alpha-quartz SiO2 (P3221), complex of a zirconium dopant on a silicon site and a missing silicon atom, overall spin moment 1 μB when the defect charge is -1, 0 μB when it is -2 by HISS (remark: the same atoms are lower as another defect; it has rearranged away from the named sites; such values missed their lab check) → PL FWHM (0 K, electron capture, initial charge -1) 0.71 eV, luminescence band width at 0 K for capture of a hole by the defect with charge -2 0.70 eV
zinc-blende GaAs (F-43m), palladium dopant on a gallium site, overall spin moment 3 μB when the defect charge is 0, 2 μB when it is -1 by DD-r2SCAN (remark: the spin is unsure; such values missed their lab check) → PL FWHM (0 K, electron capture, initial charge 0) 0.11 eV, luminescence band width at 0 K for capture of a hole by the defect with charge -1 0.10 eV
wurtzite GaN (P63mc), Al on Ga's site next to a vacancy of Ga, net spin 2 μB at charge -1 and 1 μB at charge -2 by DD-r2SCAN (remark: such values missed their lab check) → PL FWHM (0 K, electron capture, initial charge -1) 0.42 eV, luminescence band width at 0 K for capture of a hole by the defect with charge -2 0.38 eV
4H-SiC (P63mc), complex of a magnesium dopant on a silicon site and a titanium dopant on a silicon site, on a hexagonal Si lattice site and a quasi-cubic Si lattice site, respectively, total spin moment 3 μB in the +1 charge state and 2 μB in the 0 charge state by DD-r2SCAN (remark: the spin is unsure; the pair isn't bound at some charges; such values missed their lab check) → PL FWHM (0 K, electron capture, initial charge +1) 0.30 eV
monoclinic HfO2 (P21/c), N on O's site next to a vacancy of O, on the O site with 3 Hf neighbours at a mean 2.08 Å and the O site with 3 Hf neighbours at a mean 2.08 Å, net spin 0 μB at charge +3 and 1 μB at charge +2, in a metastable form at charge +2 by DD-r2SCAN (remark: one charge is never the lowest (negative U); the host also self-traps holes; such values missed their lab check) → luminescence band width at 0 K for capture of a hole by the defect with charge +2 0.52 eV
wurtzite AlN, lithium dopant on an aluminum site, overall spin moment 2 μB when the defect charge is 0, 1 μB when it is -1 by DD-r2SCAN (remark: such values missed their lab check) → PL FWHM (0 K, electron capture, initial charge 0) 0.53 eV, luminescence band width at 0 K for capture of a hole by the defect with charge -1 0.51 eV
HfZrO4 (Pc), La on Zr's site, net spin 2 μB at charge +1 and 1 μB at charge 0 by HISS (remark: the same atoms are lower as another defect; such values missed their lab check) → PL FWHM (0 K, electron capture, initial charge +1) 0.58 eV
bixbyite Y2O3, fluorine dopant on an oxygen site, spin state with total moment 1 μB for defect charge 0 and 0 μB for defect charge -1, metastable form of the defect at charge -1 by DFT (r2SCAN) (remark: a lower electronic state was found; one charge would lose its carrier to a band; the host also self-traps holes; such values missed their lab check) → luminescence band width at 0 K for capture of a hole by the defect with charge -1 0.47 eV
α-Al2O3, cobalt dopant on an aluminum site, overall spin moment 1 μB when the defect charge is +1, 0 μB when it is 0 by DD-r2SCAN (remark: a lower electronic state was found; such values missed their lab check) → PL FWHM (0 K, electron capture, initial charge +1) 0.71 eV, luminescence band width at 0 K for capture of a hole by the defect with charge 0 0.68 eV
monoclinic ZrO2 (P21/c), interstitial C, net spin 1 μB at charge +3 and 0 μB at charge +2, in a metastable form at charge +2 by DD-r2SCAN (remark: one charge is never the lowest (negative U); the host also self-traps holes; such values missed their lab check) → luminescence band width at 0 K for capture of a hole by the defect with charge +2 0.72 eV
β-Si3N4, complex of a phosphorus dopant on a silicon site and a missing nitrogen atom, N site surrounded by 3 Si atoms averaging 1.74 Å away, m_tot(q = +1) = 1 μB, m_tot(q = 0) = 0 μB by HISS (remark: one charge is never the lowest (negative U); such values missed their lab check) → PL FWHM (0 K, electron capture, initial charge +1) 0.62 eV, luminescence band width at 0 K for capture of a hole by the defect with charge 0 0.56 eV
hexagonal La2O3 (P-3m1), oxygen interstitial, spin state with total moment 0 μB for defect charge 0 and 1 μB for defect charge -1, metastable form of the defect at charge -1 by hybrid DFT (HSE06) (remark: one charge is never the lowest (negative U); the host also self-traps holes; such values missed their lab check) → luminescence band width at 0 K for capture of a hole by the defect with charge -1 0.48 eV